Simulation summary

When Ge on Si's site next to interstitial Si in diamond cubic Si (space group Fd-3m) (charge +1, spin 1/2, about Cs symmetry, nucleus: Si with 4 Si at 2.35 to 2.37 Å, 4.48 Å from the atom with the most spin, mean of 2 alike) is calculated with DD-PBE0 on HSE06 geometries (remark: this charge is never the stable one; the isotropic part lacks core polarization), the ²⁹Si isotropic hyperfine coupling constant is -60.5 MHz and the A_dip(²⁹Si) (A∥ = A_iso + 2A_dip) is -2.13 MHz. When a N-on-Si antisite defect in β-N₄Si₃ (charge -2, spin 1/2, about C1 symmetry, nucleus: Si with 4 N at 1.72 to 1.77 Å, 2.8 Å from the atom with the most spin) is calculated with HSE06 (remark: the isotropic part lacks core polarization), the ²⁹Si isotropic hyperfine coupling constant is -8.11 MHz and the A_dip(²⁹Si) (A∥ = A_iso + 2A_dip) is -2.48 MHz. We ran HSE06 on a substitutional Y impurity at the Si site in quartz (O₂Si) (space group P3₂21) (charge +1, spin 1, about C1 symmetry, nucleus: Si with 4 O at 1.59 to 1.67 Å, 3.94 Å from the atom with the most spin) (remark: a lower, rearranged state exists; the isotropic part lacks core polarization) and found that its ²⁹Si isotropic hyperfine coupling constant is 19.1 MHz and its A_dip(²⁹Si) (A∥ = A_iso + 2A_dip) is -0.61 MHz. When a vacancy of C next to a vacancy of Si in 4H-SiC (space group P63mc) (4H polytype, charge 0, spin 1, on the hexagonal site of Si and the quasi-cubic site of C, about Cs symmetry, nucleus: Si with 4 C at 1.83 to 1.91 Å, 1.83 Å from the atom with the most spin, mean of 2 alike, the highest in isotropic coupling's size of 3 such) is calculated with DD-PBE0 on HSE06 geometries (remark: the ground state is unsure; the isotropic part lacks core polarization), the ²⁹Si isotropic hyperfine coupling constant is 11.3 MHz and the A_dip(²⁹Si) (A∥ = A_iso + 2A_dip) is -0.33 MHz.